Computed values

formula & symmetry & theory & remark & alloy formation enthalpy from the Fm$\bar{3}$m parent compounds Na$_2$LiRhH$_6$ and Ag$_2$LiRhH$_6$ [meV atom⁻¹] \\
\hline
NaAgLiRhH$_6$ & F$\bar{4}$3m & HISS & doubtful: it includes the strain energy of another functional's geometry & -6.546 \\